Calculated properties

gaseous HfH2, name: hafnium dihydride by binary-encounter-Bethe (BEB) theory on G0W0 levels//ωB97X-D3(BJ) (remark: not checked against measurements; spin-contaminated) -> total ionization cross section at an incident electron energy of 50 eV 7.50 Å², total ionization cross section at an incident electron energy of 70 eV 7.26 Å², total ionization cross section at an incident electron energy of 100 eV 6.61 Å², total ionization cross section at an incident electron energy of 200 eV 4.83 Å², total ionization cross section at an incident electron energy of 500 eV 2.69 Å², total ionization cross section at an incident electron energy of 1000 eV 1.60 Å²
gaseous Li(dmae), name: (2-dimethylaminoethoxo)lithium by binary-encounter-Bethe (BEB) theory on G0W0 levels//ωB97X-D3(BJ) (remark: not checked against measurements) -> total ionization cross section at an incident electron energy of 50 eV 17.2 Å², total ionization cross section at an incident electron energy of 70 eV 18.2 Å², total ionization cross section at an incident electron energy of 100 eV 17.8 Å², total ionization cross section at an incident electron energy of 200 eV 14.2 Å², total ionization cross section at an incident electron energy of 500 eV 8.35 Å², total ionization cross section at an incident electron energy of 1000 eV 5.07 Å²
gaseous TaMe4, name: tetramethyltantalum by binary-encounter-Bethe (BEB) theory on G0W0 levels//ωB97X-D3(BJ) (remark: not checked against measurements; a structure keeps a stray imaginary mode) -> total ionization cross section at an incident electron energy of 50 eV 19.5 Å², total ionization cross section at an incident electron energy of 70 eV 20.1 Å², total ionization cross section at an incident electron energy of 100 eV 19.1 Å², total ionization cross section at an incident electron energy of 200 eV 14.7 Å², total ionization cross section at an incident electron energy of 500 eV 8.46 Å², total ionization cross section at an incident electron energy of 1000 eV 5.08 Å²
gaseous CuCp(SMe2), name: (cyclopentadienyl)(dimethyl sulfide)copper by binary-encounter-Bethe (BEB) theory on G0W0 levels//ωB97X-D3(BJ) (remark: not checked against measurements) -> total ionization cross section at an incident electron energy of 50 eV 24.3 Å², total ionization cross section at an incident electron energy of 70 eV 26.0 Å², total ionization cross section at an incident electron energy of 100 eV 25.8 Å², total ionization cross section at an incident electron energy of 200 eV 21.3 Å², total ionization cross section at an incident electron energy of 500 eV 13.2 Å², total ionization cross section at an incident electron energy of 1000 eV 8.22 Å²
gaseous Mo(O2CH), name: (formato)molybdenum by binary-encounter-Bethe (BEB) theory on G0W0 levels//ωB97X-D3(BJ) (remark: not checked against measurements) -> total ionization cross section at an incident electron energy of 50 eV 11.1 Å², total ionization cross section at an incident electron energy of 70 eV 11.8 Å², total ionization cross section at an incident electron energy of 100 eV 11.6 Å², total ionization cross section at an incident electron energy of 200 eV 9.53 Å², total ionization cross section at an incident electron energy of 500 eV 5.77 Å², total ionization cross section at an incident electron energy of 1000 eV 3.54 Å²
gaseous AsMe2(NiPr2), name: (diisopropylamino)dimethylarsine by binary-encounter-Bethe (BEB) theory on Hartree-Fock orbitals with an ωB97M-V threshold (remark: not checked against measurements) -> total ionization cross section at an incident electron energy of 50 eV 26.5 Å², total ionization cross section at an incident electron energy of 70 eV 28.0 Å², total ionization cross section at an incident electron energy of 100 eV 27.1 Å², total ionization cross section at an incident electron energy of 200 eV 21.3 Å², total ionization cross section at an incident electron energy of 500 eV 12.4 Å², total ionization cross section at an incident electron energy of 1000 eV 7.45 Å²
gaseous LaS, name: lanthanum monosulfide by binary-encounter-Bethe (BEB) theory on G0W0 levels//ωB97X-D3(BJ) (remark: not checked against measurements) -> total ionization cross section at an incident electron energy of 50 eV 13.4 Å², total ionization cross section at an incident electron energy of 70 eV 12.7 Å², total ionization cross section at an incident electron energy of 100 eV 11.4 Å², total ionization cross section at an incident electron energy of 200 eV 8.09 Å², total ionization cross section at an incident electron energy of 500 eV 4.39 Å², total ionization cross section at an incident electron energy of 1000 eV 2.57 Å²
gaseous Ta(NtBu)(NEtMe), name: (tert-butylimido)(ethylmethylamido)tantalum by binary-encounter-Bethe (BEB) theory on G0W0 levels//ωB97X-D3(BJ) (remark: not checked against measurements) -> total ionization cross section at an incident electron energy of 50 eV 31.3 Å², total ionization cross section at an incident electron energy of 70 eV 32.4 Å², total ionization cross section at an incident electron energy of 100 eV 31.0 Å², total ionization cross section at an incident electron energy of 200 eV 24.2 Å², total ionization cross section at an incident electron energy of 500 eV 14.0 Å², total ionization cross section at an incident electron energy of 1000 eV 8.45 Å²